{"compound": "intermetallic TiCuAl2", "space_group": "R-3m, No. 166", "system": "point defect Ni_Cu (next to 6 Cu and 6 Ti), 1 of 8 replaced", "method": "r²SCAN", "remark": "doubtful: the average over energy may be far from the value at the Fermi level itself, and can even change the other way", "density of states within about 0.4 eV of the Fermi energy [states/eV per atom]": 0.691}
{"compound": "intermetallic CaMg8Pd4", "space_group": "C2/m, No. 12", "system": "point defect Zr_Ca, 1 of 4 replaced", "method": "GGA-PBEsol", "length of lattice vector a [Å]": 10.87, "b-axis length [Å]": 9.310, "cell length c [Å]": 5.609, "mean dopant-site bond length (CN = 20) [Å]": 3.410, "volumetric strain based on volume per atom [%]": -1.145}
{"compound": "intermetallic Zr2Fe3Ni", "space_group": "P6_3/mmc, No. 194", "system": "point defect V_Fe⁰, 36-atom supercell", "method": "GGA-PBEsol", "remark": "doubtful: a label or description may not fit the structure that was computed", "average displacement of first-nearest-neighbor atoms away from the defect site [Å]": -0.010}
{"compound": "intermetallic Y4Hf3", "space_group": "I4/mmm, No. 139", "method": "r2SCAN+SOC", "density of states within about 0.4 eV of the Fermi energy [states/eV per atom]": 1.391}
{"compound": "double perovskite Ca2AlTaO6", "method": "r²SCAN", "average electron effective mass [m₀]": 1.42}
{"compound": "rubidium barium tantalum oxide (RbBa2TaO5)", "space_group": "Immm, No. 71", "method": "MACE-MPA-0 (machine-learned potential)", "cell volume per atom [Å3/atom]": 19}
{"compound": "4H(a)-TaSe2", "system": "free-standing 2D crystal, 2 layers thick", "method": "GAM", "theoretical band gap [eV]": 0.0, "measured": "bulk TaSe2 (phase not stated): band gap = 0 eV (a metal, no gap)"}
{"compound": "gold antimonide (Au2Sb)", "space_group": "P6_3/mmc, No. 194", "system": "point defect Si_Sb, 1 of 8 replaced", "method": "rMS-RPBEl", "remark": "doubtful: it includes the strain energy of another functional's geometry", "ΔE_sub [eV]": 0.4}
{"compound": "cobalt nickel indium antimonide (CoNiInSb)", "space_group": "P2_1, No. 4", "system": "(100) facet, 9.7 Å slab", "method": "WC", "remark": "doubtful: it includes the strain energy of another functional's geometry", "specific surface energy [J/m^2]": 0.9}
{"compound": "intermetallic V8Mo", "space_group": "I4/mmm, No. 139", "method": "HSE", "density of states within about 0.2 eV of the Fermi energy [states/eV per atom]": 1.105}
{"compound": "vanadium selenide (V2Se3)", "space_group": "C2/m, No. 12", "method": "rVV10", "minimum optical phonon frequency ω_min at the Γ point (imaginary modes negative) [cm^-1]": 72.76}
{"compound": "WMo3Se3Te5", "space_group": "P1, No. 1", "system": "point defect Sb_Te (site 2 of 5), 1 of 10 replaced", "method": "r2SCAN+rVV10", "ΔE_sub [eV]": 1.1}